r2SCAN+rVV10 predicts that C3H3F3LiNO3S (P2_1/c, No. 14) has a shortest C–H distance of 1.09 Å, a shortest C–N distance of 1.15 Å, a shortest C–F distance of 1.33 Å, a shortest O–S distance of 1.45 Å and a shortest Li–O distance of 1.91 Å.
DFT (r2SCAN) predicts that LaZrTaIr2 (I-4m2, No. 119) has a shortest Ta–Ir distance of 2.63 Å, a shortest Zr–Ir distance of 2.63 Å and a shortest La–Ir distance of 3.47 Å.
DFT (r2SCAN) predicts that Hf2Zr3Rh (Cmmm, No. 65) has a ΔE_f of -0.26 eV per atom.
DFT (r2SCAN) gives Mg6In5Ge (P2/m, No. 10) a density of states at the Fermi level of 0.35 per eV per atom.
DFT (r2SCAN) predicts that MgPd6In (I4mm, No. 107) has a ΔE_f of -0.48 eV per atom.
DFT (r2SCAN) predicts that LiAgBaF6 (P312) has a mean Bader atomic volume of lithium of 3.0 Å^3, a mean Bader atomic volume of silver of 12.6 Å^3, a mean Bader atomic volume of barium of 26.2 Å^3 and a mean Bader atomic volume of fluorine of 16.3 Å^3.
DFT (r2SCAN) gives MgZn4In (F-43m) a minimum Zn–Zn interatomic distance of 2.61 Å, a shortest Mg–Zn distance of 3.07 Å and a shortest Zn–In distance of 3.08 Å.
DFT (r2SCAN) predicts that Cr23C6 (Fm-3m, No. 225) has a ⟨q_Bader⟩(Cr) of 0.45 e and a ⟨q_Bader⟩(C) of -1.73 e.